First-principles data

A Zn atom (bonded to 4 O; 2.75 Å from the defect) at an O vacancy holding two H (charge 0; as two H on metals; the missing O was bonded to 1 In and 3 Zn; nearest metals Zn at 1.8 Å, In at 1.8 Å, Zn at 2.2 Å, Zn at 2.7 Å and In at 3.2 Å) in amorphous ternary oxide containing indium and zinc in a mole ratio of 1 to 2 was studied in HSE06 on r2SCAN geometries (remark: such values missed their lab check; a learned potential made the glass), where its ⁶⁷Zn C_Q equals 25.2 MHz. Within LAK on r2SCAN geometries, a Zn atom (bonded to 4 O at 1.91 to 2.01 Å) in amorphous ternary oxide containing gallium and zinc in a mole ratio of 1 to 1 (defect-free, quenched sample 6) (remark: such values missed their lab check; a learned potential made the glass) is found to have a ⁶⁷Zn C_Q of 18.9 MHz. A Zn atom (bonded to 4 O at 1.94 to 1.97 Å) in amorphous ternary oxide containing gallium and zinc in a mole ratio of 1 to 2 (defect-free, quenched sample 5) was studied in LAK on r2SCAN geometries (remark: such values missed their lab check; a learned potential made the glass), where its ⁶⁷Zn C_Q equals -19.6 MHz. A Zn atom (bonded to 5 O; 3.73 Å from the defect) at an O vacancy with one H 2.1 Å away (charge -1; as H on metal; the missing O was bonded to 1 Ga and 2 Zn; the metals nearest to the vacant site are Ga at 1.5 Å, Zn at 1.6 Å, Zn at 1.9 Å, Ga at 3.3 Å and Zn at 3.4 Å) in amorphous In-Ga-Zn oxide (In:Ga:Zn = 1:1:4) was studied in r²SCAN (remark: such values missed their lab check; a learned potential made the glass; it may ionize in a larger cell; metals trap two of the electrons, and in HSE06 such forms are almost never as stable as charge +1), where its ⁶⁷Zn C_Q equals 17.2 MHz and its asymmetry parameter η of the electric field gradient tensor equals 0.65. Within LAK on r2SCAN geometries, a Zn atom (with a share of the trapped electrons; neighbours O at 2.00, 2.08 and 2.18 Å; nearest metal Zn at 2.53 Å; 1.83 Å from the defect) at an O vacancy holding one H (charge -1; as H on metal; the missing O was bonded to 4 Zn; nearest metals Zn at 1.7 Å, Zn at 1.8 Å, Zn at 1.9 Å, Zn at 2.1 Å and Zn at 3.2 Å) in amorphous In-Zn oxide (In:Zn = 1:5) (remark: such values missed their lab check; a learned potential made the glass; it may ionize in a larger cell; metals trap two of the electrons, and in HSE06 such forms are almost never as stable as charge +1; the sign means little, as η is near 1) is found to have a ⁶⁷Zn C_Q of -15.8 MHz and an asymmetry parameter η of the electric field gradient tensor of 0.90. A Zn atom (neighbours O at 2.11, 2.11, 2.16 and 2.37 Å; H at 1.59 Å; nearest metal Zn at 2.75 Å; 1.59 Å from the defect) at interstitial H (charge -1; as H on metal; nearest metals Zn at 1.6 Å, Zn at 2.2 Å, Zn at 2.7 Å, In at 2.8 Å and Zn at 3.0 Å) in amorphous ternary oxide containing indium and zinc in a mole ratio of 2 to 1 was studied in r²SCAN (remark: such values missed their lab check; a learned potential made the glass; usually not the lowest form at this charge; includes a lasting rearrangement of the glass), where its ⁶⁷Zn C_Q equals -21.1 MHz and its asymmetry parameter η of the electric field gradient tensor equals 0.75. Within r2SCAN with semicore states, a Zn atom (bonded to 4 O at 1.94 to 2.08 Å) in amorphous ternary oxide containing gallium and zinc in a mole ratio of 1 to 5 (defect-free, quenched sample 3) (remark: such values missed their lab check; a learned potential made the glass) is found to have a ⁶⁷Zn C_Q of -20.7 MHz. Within r²SCAN, a Zn atom (bonded to 3 O; to 4 O without the defect; 1.89 Å from the defect) at an O vacancy holding one H (charge -1; as H on metal; the missing O was bonded to 1 In and 3 Zn; nearest metals In at 1.5 Å, Zn at 1.8 Å, Zn at 1.9 Å, Zn at 2.2 Å and In at 3.3 Å) in amorphous ternary oxide containing indium and zinc in a mole ratio of 1 to 3 (remark: such values missed their lab check; a learned potential made the glass; it may ionize in a larger cell; metals trap two of the electrons, and in HSE06 such forms are almost never as stable as charge +1) is found to have a ⁶⁷Zn C_Q of 17.0 MHz and an asymmetry parameter η of the electric field gradient tensor of 0.44. Within r²SCAN, a Zn atom (bonded to 3 O; to 4 O without the defect; 1.72 Å from the defect) at an O vacancy holding one H (charge -1; as H on metal; the missing O was bonded to 1 In, 1 Ga and 1 Zn; nearest metals Zn at 1.7 Å, In at 1.9 Å, Ga at 2.3 Å, Ga at 2.6 Å and Ga at 3.1 Å) in amorphous InGaZnO4 (remark: such values missed their lab check; a learned potential made the glass; it may ionize in a larger cell; metals trap two of the electrons, and in HSE06 such forms are almost never as stable as charge +1) is found to have a ⁶⁷Zn C_Q of 10.5 MHz and an asymmetry parameter η of the electric field gradient tensor of 0.57. Within r²SCAN, a Zn atom (bonded to 4 O; 3.96 Å from the defect) at an O vacancy holding two H (charge 0; as two H on metals; the missing O was bonded to 3 In; nearest metals In at 2.0 Å, In at 2.3 Å, In at 2.5 Å, Zn at 2.9 Å and In at 3.4 Å) in amorphous ternary oxide containing indium and zinc in a mole ratio of 5 to 1 (remark: such values missed their lab check; a learned potential made the glass) is found to have a ⁶⁷Zn C_Q of 21.3 MHz and an asymmetry parameter η of the electric field gradient tensor of 0.54. Within LAK on r2SCAN geometries, a Zn atom (neighbours O at 1.98, 2.02 and 2.07 Å; H at 1.67 Å; nearest metal Zn at 2.66 Å; 1.67 Å from the defect) at interstitial H (charge -1; as H on metal; nearest metals Zn at 1.7 Å, Zn at 1.7 Å, In at 3.2 Å, In at 3.2 Å and Zn at 3.5 Å) in amorphous In-Ga-Zn oxide (In:Ga:Zn = 2:1:2) (remark: such values missed their lab check; a learned potential made the glass; usually not the lowest form at this charge) is found to have a ⁶⁷Zn C_Q of -12.9 MHz and an asymmetry parameter η of the electric field gradient tensor of 0.69. A Zn atom (bonded to 4 O; 3.60 Å from the defect) at an O vacancy holding two H (charge 0; as two H on metals; the missing O was bonded to 4 Zn; nearest metals Zn at 1.8 Å, Zn at 2.1 Å, Zn at 2.4 Å, Zn at 2.8 Å and Ga at 3.4 Å) in a-InGaZnO (In:Ga:Zn = 1:3:6) was studied in r²SCAN (remark: such values missed their lab check; a learned potential made the glass), where its ⁶⁷Zn C_Q equals 26.0 MHz and its asymmetry parameter η of the electric field gradient tensor equals 0.87. A Zn atom (bonded to 4 O; 3.59 Å from the defect) at interstitial H (charge -1; as a hydroxyl; nearest metals Ga at 2.6 Å, In at 2.7 Å, In at 2.7 Å, Zn at 2.8 Å and Zn at 2.8 Å) in a-InGaZnO (In:Ga:Zn = 3:1:2) was studied in LAK on r2SCAN geometries (remark: such values missed their lab check; a learned potential made the glass; metals trap two of the electrons, and in HSE06 such forms are almost never as stable as charge +1; includes a lasting rearrangement of the glass), where its ⁶⁷Zn C_Q equals -20.3 MHz. A Zn atom (neighbours O at 1.91, 1.97, 2.01 and 2.05 Å; nearest metal Ga at 2.85 Å; 1.71 Å from the defect) at an O vacancy (charge +2; the missing O was bonded to 1 In, 1 Ga and 1 Zn; nearest metals Zn at 1.7 Å, Ga at 1.9 Å, In at 2.3 Å, Ga at 3.5 Å and Ga at 3.8 Å) in a-InGaZnO (In:Ga:Zn = 2:3:1) was studied in r²SCAN (remark: such values missed their lab check; a learned potential made the glass), where its ⁶⁷Zn C_Q equals -25.0 MHz and its asymmetry parameter η of the electric field gradient tensor equals 0.59. A Zn atom (bonded to 5 O and 1 H; to 4 O without the defect; 1.91 Å from the defect) at interstitial H (charge -1; as H on metal; nearest metals Zn at 1.6 Å, Zn at 1.9 Å, Ga at 2.5 Å, Zn at 2.6 Å and Ga at 3.0 Å) in a-InGaZnO (In:Ga:Zn = 1:1:2) was studied in HSE06 on r2SCAN geometries (remark: such values missed their lab check; a learned potential made the glass; usually not the lowest form at this charge; the sign means little, as η is near 1), where its ⁶⁷Zn C_Q equals 9.9 MHz. Within LAK on r2SCAN geometries, a Zn atom (bonded to 4 O; to 5 O without the defect; 2.00 Å from the defect) at an O vacancy holding one H (charge -1; as H on metal; the missing O was bonded to 1 In and 3 Zn; nearest metals In at 1.6 Å, Zn at 2.0 Å, Zn at 2.0 Å, Zn at 2.2 Å and Zn at 3.1 Å) in a-InGaZnO (In:Ga:Zn = 2:1:3) (remark: such values missed their lab check; a learned potential made the glass; it may ionize in a larger cell; metals trap two of the electrons, and in HSE06 such forms are almost never as stable as charge +1) is found to have a ⁶⁷Zn C_Q of -21.5 MHz. A Zn atom (bonded to 4 O; 3.10 Å from the defect) at an O vacancy (charge +2; the missing O was bonded to 2 Ga and 1 Zn; nearest metals Ga at 2.3 Å, Ga at 2.5 Å, Ga at 2.6 Å, Zn at 3.1 Å and Ga at 3.4 Å) in amorphous ternary oxide containing gallium and zinc in a mole ratio of 2 to 1 was studied in LAK on r2SCAN geometries (remark: such values missed their lab check; a learned potential made the glass), where its ⁶⁷Zn C_Q equals 21.0 MHz. Within LAK on r2SCAN geometries, a Zn atom (bonded to 4 O; 3.99 Å from the defect) at an O vacancy with one H 2.6 Å away (charge -1; as H on metal; the missing O was bonded to 1 Ga and 3 Zn; the metals nearest to the vacant site are Ga at 1.5 Å, Zn at 1.7 Å, Zn at 1.8 Å, Zn at 3.0 Å and Ga at 3.3 Å) in a-InGaZnO (In:Ga:Zn = 1:3:2) (remark: such values missed their lab check; a learned potential made the glass; metals trap two of the electrons, and in HSE06 such forms are almost never as stable as charge +1) is found to have a ⁶⁷Zn C_Q of 24.0 MHz. A Zn atom (bonded to 4 O; to 5 O without the defect; 2.28 Å from the defect) at an O vacancy holding one H (charge +1; as H on metal; the missing O was bonded to 1 In, 1 Ga and 2 Zn; nearest metals In at 2.0 Å, Zn at 2.1 Å, Zn at 2.3 Å, Ga at 2.5 Å and In at 3.6 Å) in a-InGaZnO (In:Ga:Zn = 3:2:1) was studied in LAK on r2SCAN geometries (remark: such values missed their lab check; a learned potential made the glass; includes a lasting rearrangement of the glass), where its ⁶⁷Zn C_Q equals 16.8 MHz. Within LAK on r2SCAN geometries, a Zn atom (bonded to 4 O; 3.33 Å from the defect) at an O vacancy with one H 4.1 Å away (charge -1; as H on metal; the missing O was bonded to 2 In and 2 Zn; the metals nearest to the vacant site are Zn at 1.6 Å, In at 1.8 Å, In at 2.5 Å, In at 3.1 Å and Zn at 3.3 Å) in amorphous ternary oxide containing indium and zinc in a mole ratio of 1 to 1 (remark: such values missed their lab check; a learned potential made the glass; metals trap two of the electrons, and in HSE06 such forms are almost never as stable as charge +1) is found to have a ⁶⁷Zn C_Q of 16.5 MHz. A Zn atom (bonded to 5 O; 2.94 Å from the defect) at an O vacancy (charge 0; the missing O was bonded to 4 Zn; nearest metals Zn at 1.5 Å, Zn at 1.6 Å, Zn at 1.7 Å, Zn at 2.9 Å and Zn at 3.2 Å) in a-InGaZnO (In:Ga:Zn = 5:1:6) was studied in LAK on r2SCAN geometries (remark: such values missed their lab check; a learned potential made the glass; the sign means little, as η is near 1), where its ⁶⁷Zn C_Q equals -24.6 MHz. A Zn atom (bonded to 4 O at 1.91 to 1.98 Å) in a-InGaZnO (In:Ga:Zn = 5:1:3) (defect-free, quenched sample 5) was studied in r2SCAN with semicore states (remark: such values missed their lab check; a learned potential made the glass), where its ⁶⁷Zn C_Q equals 13.5 MHz.